Simulation summary

1. Ni4Zn, (110)-cut slab, about 12 Å thick ({210} on the underlying cubic axes): HISS net magnetic moment 0.68 μB/atom